According to r²SCAN+rVV10, CrCoS2 [P-4m2, #115] (at T = 600 K) has a median speed of heat-carrying phonons along the highest-κ direction of 3.0 km s⁻¹ and a median lifetime of phonons carrying heat along the best-conducting direction of 15 ps.
According to r²SCAN+rVV10 and r²SCAN, Au6Cs4S5 [P31m, #157] has a Raman shift of the strongest line of 133 cm⁻¹, an area % of the strongest Raman peak of 15, a scattering efficiency of the strongest Raman-active phonon of 120 ×10⁻⁹ per cm per sr, a spectrally integrated Raman efficiency (all bands) of 790 ×10⁻⁹ per cm per sr and a mean ε_∞ of 4.40.
According to HSE06, BiO2 (dibismuth tetroxide) [Pnna, #52] has an electronic part of the relative permittivity (ε_el) of 5.70, a refractive index of 2.39, a birefringence δ of 0.140, a reflectance in the transparent region below the gap of 0.168 and an α_el of 6.51 Å³ per formula unit.
According to r2SCAN, YBiB2O6 [R-3, #148] has a calculated direct gap E_g,dir with spin-orbit coupling included of 3.62 eV.
At the r2SCAN level, Sn6Rh7Y4 [Im-3m, #229] shows an electron–phonon coupling constant λ of 0.34, a percentage of the electron-phonon coupling constant λ from the three lowest branches of 8 %, a critical temperature for superconductivity of 0.00 K, a superconducting Tc from anisotropic theory of 0.00 K, a renormalized Sommerfeld coefficient γ_0(1 + λ_ep) of 29 mJ/(K² mol of formula units) and a N_↑(E_F) + N_↓(E_F) of 0.53 per eV per atom.
At the HSE06+SOC level, holes in CsNb(PO4)2 [C2/m] (remark: The holes are so heavy that they may hop rather than move in bands, which the calculation assumes) shows a Seebeck coefficient at 900 K and a carrier concentration of 1e+18 cm⁻³ of 827 μV/K, a Seebeck coefficient at 900 K and a carrier concentration of 1e+19 cm⁻³ of 629 μV/K, a Seebeck coefficient at 900 K and a carrier concentration of 1e+20 cm⁻³ of 430 μV/K and a Seebeck coefficient at 900 K and a carrier concentration of 1e+21 cm⁻³ of 235 μV/K.
At the r²SCAN+rVV10 level, GeSe (germanium(II) selenide) [R-3m, #166] (at T = 600 K) shows an a-axis κ_ph within one 100 nm crystallite of 3.0 W/m·K, a b-axis lattice thermal conductivity of a single 100 nm grain of 3.0 W/m·K and a lattice thermal conductivity along the c axis within a single 100 nm grain of 0.35 W/m·K.
At the HSE06+SOC level, holes in Ga3Sr3N5 [P-1, #2] shows a Seebeck coefficient at 300 K and a carrier concentration of 1e+18 cm⁻³ of 584 μV/K, a Seebeck coefficient at 300 K and a carrier concentration of 1e+19 cm⁻³ of 387 μV/K, a Seebeck coefficient at 300 K and a carrier concentration of 1e+20 cm⁻³ of 205 μV/K and a Seebeck coefficient at 300 K and a carrier concentration of 1e+21 cm⁻³ of 59 μV/K.
At the r2SCAN level, K2NiF4-type ZrSr2O4 shows an atomic volume of 15.5 Å³ per atom.
According to r2SCAN, Si3As4 [P-43m, #215] has a powder d_eff of 155 pm/V, a maximum SHG coefficient d for parallel pump and harmonic polarizations of 211 pm/V, a refractive index of 3.661 and a Miller's ratio of 0.081 pm/V.
According to r2SCAN, NiNbGe [Pnma, #62] has a square root of the a-axis mean-square displacement of Ge at 298 K of 0.072 Å, an rms displacement of Ge along the b axis at 298 K of 0.063 Å and a root mean square atomic displacement (Ge, ∥ c, 298 K) of 0.073 Å.
According to r²SCAN+SOC, electrons in Rb3Au7 [Cmmm] (remark: The undoped crystal's own electrons and holes change the coefficient by 10 μV/K or more up to 10²¹ per cm³ at 300 K, up to 10²¹ at 600 K and up to 10²¹ at 900 K, and the second set's often at heavier doping and lower temperature too. Those values hang on the overlap, and on giving electrons and holes the same relaxation time. r2SCAN can close a real gap. HSE06 gives these bands no gap) has a Seebeck coefficient at 900 K and a carrier concentration of 1e+18 cm⁻³ of -2 μV/K, a Seebeck coefficient at 900 K and a carrier concentration of 1e+19 cm⁻³ of -2 μV/K, a Seebeck coefficient at 900 K and a carrier concentration of 1e+20 cm⁻³ of -2 μV/K and a Seebeck coefficient at 900 K and a carrier concentration of 1e+21 cm⁻³ of 0 μV/K.
At the HSE06+SOC level, electrons in Y4C7 [P21/c, #14] shows a Seebeck coefficient at 600 K and a carrier concentration of 1e+18 cm⁻³ of -668 μV/K, a Seebeck coefficient at 600 K and a carrier concentration of 1e+19 cm⁻³ of -470 μV/K, a Seebeck coefficient at 600 K and a carrier concentration of 1e+20 cm⁻³ of -276 μV/K and a Seebeck coefficient at 600 K and a carrier concentration of 1e+21 cm⁻³ of -101 μV/K.
According to r²SCAN+rVV10, Fe2Ba4S4I5 [I4/m, #87] has a root mean square atomic displacement (Ba, ∥ c, 298 K) of 0.120 Å, an rms vibrational amplitude of barium in a direction perpendicular to c at 298 K of 0.121 Å, a root mean square atomic displacement (Fe, ∥ c, 298 K) of 0.082 Å, an rms vibrational amplitude of iron in a direction perpendicular to c at 298 K of 0.108 Å, a root mean square atomic displacement (S, ∥ c, 298 K) of 0.101 Å and an rms vibrational amplitude of sulfur in a direction perpendicular to c at 298 K of 0.113 Å.
According to HSE06+SOC, holes in VSbO5 [C2/c] has a Seebeck coefficient at 300 K and a carrier concentration of 1e+18 cm⁻³ of 734 μV/K, a Seebeck coefficient at 300 K and a carrier concentration of 1e+19 cm⁻³ of 535 μV/K, a Seebeck coefficient at 300 K and a carrier concentration of 1e+20 cm⁻³ of 339 μV/K and a Seebeck coefficient at 300 K and a carrier concentration of 1e+21 cm⁻³ of 152 μV/K.
According to r²SCAN+SOC, holes in C10H18O4Pb [P-1, #2] has a max. power factor/τ (T = 300 K) of 7.7 ×10¹⁰ W/(m K² s), a max. power factor/τ (T = 600 K) of 10 ×10¹⁰ W/(m K² s) and a max. power factor/τ (T = 900 K) of 9.7 ×10¹⁰ W/(m K² s).
According to r²SCAN+rVV10, AgYP2Se6 [P-31c, #163] has an Ag RMS displacement per axis at 0 K of 0.073 Å, an Y RMS displacement per axis at 0 K of 0.044 Å, a P RMS displacement per axis at 0 K of 0.048 Å and a Se RMS displacement per axis at 0 K of 0.048 Å.
According to r²SCAN+SOC, holes in InSiTe [R-3m, #166] (remark: The undoped crystal's own electrons and holes change the coefficient by 10 μV/K or more up to 10¹⁸ per cm³ at 600 K and up to 10¹⁹ at 900 K, and the second set's often at heavier doping and lower temperature too. Those values, of which some even have their sign reversed, hang on the gap, and on giving electrons and holes the same relaxation time. r2SCAN usually makes a gap too narrow. HSE06 gives these bands a gap of 0.78 eV) has a Seebeck coefficient at 600 K and a carrier concentration of 1e+18 cm⁻³ of 421 μV/K, a Seebeck coefficient at 600 K and a carrier concentration of 1e+19 cm⁻³ of 278 μV/K and a Seebeck coefficient at 600 K and a carrier concentration of 1e+20 cm⁻³ of 114 μV/K.
At the r²SCAN and r²SCAN+rVV10 level, GeAsP [P21, #4] shows an electronic part of the relative permittivity (ε_el) of 12.1, a lattice contribution to the permittivity ε_latt of 0.71, a refractive index of 3.48, a birefringence δ of 0.241, a reflectance in the transparent region below the gap of 0.306 and an α_el of 12.7 Å³ per formula unit.
According to r2SCAN, Rh2S3 [R-3c] has a root mean square atomic displacement (Rh, ∥ c, 298 K) of 0.060 Å, an rms vibrational amplitude of rhodium in a direction perpendicular to c at 298 K of 0.057 Å, a root mean square atomic displacement (S, ∥ c, 298 K) of 0.067 Å and an rms vibrational amplitude of sulfur in a direction perpendicular to c at 298 K of 0.062 Å.
At the r2SCAN level, Sn2ZnBeAs4 [I-4, #82] (remark: signs depend on the cell's orientation) shows a piezoelectric charge coefficient d14 of -1.6 pC/N, a piezoelectric charge coefficient d15 of 0.3 pC/N, a piezoelectric charge coefficient d31 of 0.3 pC/N and a piezoelectric charge coefficient d36 of -1.3 pC/N.
According to r2SCAN, TaSrF7 [P21/m, #11] has a hole Fröhlich coupling constant of 12.0 and a mean longitudinal optical phonon energy of 43 meV.
According to r²SCAN+rVV10, SnGeSe2 [Pmc21] (at 600 K) has an a-axis κ_ph within one 100 nm crystallite of 1.4 W/m·K, a b-axis lattice thermal conductivity of a single 100 nm grain of 0.64 W/m·K and a lattice thermal conductivity along the c axis within a single 100 nm grain of 0.44 W/m·K.
According to r2SCAN, TiRhSn [Cm] (at 300 K) has a third-order anharmonic force in classically sampled thermal configurations as a percent of the harmonic force of 15, a Γ_4ph as a percentage of Γ_total for heat-carrying phonons of 4 and a coherences' conductivity κ_C as a percentage of total lattice thermal conductivity of 1.
At the r2SCAN level, SrAl2O4 [C2] (remark: signs depend on the cell's orientation) shows a piezoelectric charge coefficient d14 of 0.8 pC/N, a piezoelectric charge coefficient d16 of -14.0 pC/N, a piezoelectric charge coefficient d21 of 2.2 pC/N, a piezoelectric charge coefficient d22 of -8.7 pC/N, a piezoelectric charge coefficient d23 of 1.9 pC/N and a piezoelectric charge coefficient d25 of -2.9 pC/N.
According to HSE06+SOC, electrons in TaCuO3 [C2/m, #12] has a max. power factor/τ (T = 300 K) of 13 ×10¹⁰ W/(m K² s), a max. power factor/τ (T = 600 K) of 12 ×10¹⁰ W/(m K² s) and a max. power factor/τ (T = 900 K) of 9.9 ×10¹⁰ W/(m K² s).
At the HSE06+SOC level, electrons in Ca4SbPO [I4mm, #107] shows a Seebeck coefficient at 300 K and a carrier concentration of 1e+18 cm⁻³ of -358 μV/K, a Seebeck coefficient at 300 K and a carrier concentration of 1e+19 cm⁻³ of -173 μV/K and a Seebeck coefficient at 300 K and a carrier concentration of 1e+20 cm⁻³ of -52 μV/K.
According to r²SCAN+rVV10, Ba2OTe [P4/nmm, #129] (remark: without LO-TO splitting) has a top zone-centre optical mode of 379 cm⁻¹.
At the r2SCAN level, Al2CaSiO6 [C2, #5] shows an electronic part of the relative permittivity (ε_el) of 2.98, a lattice contribution to the permittivity ε_latt of 5.89, a refractive index of 1.73, a birefringence δ of 0.034, a reflectance in the transparent region below the gap of 0.071 and an α_el of 9.99 Å³ per formula unit. Measurements on Al2CaSiO6 (clinopyroxene, C2/c) find a refractive index of 1.71 (at 589 nm, least principal value).
According to r²SCAN and r²SCAN+rVV10, AuLaBaTe2Se [Cmcm, #63] (remark: has imaginary modes) has an electronic part of the relative permittivity (ε_el) of 8.31, a refractive index of 2.88, a birefringence δ of 0.092, a reflectance in the transparent region below the gap of 0.235, an α_el of 31.9 Å³ per formula unit and a maximum polar LO phonon wavenumber of 179 cm⁻¹.
According to HSE06, Ta2BaN4 [Cc, #9] has an electronic part of the relative permittivity (ε_el) of 4.92, a refractive index of 2.22, a birefringence δ of 0.139, a reflectance in the transparent region below the gap of 0.143 and an α_el of 18.3 Å³ per formula unit.
At the r²SCAN and r²SCAN+rVV10 level, GeSb4S7 [P21/m, #11] shows an ε_s of 49.7.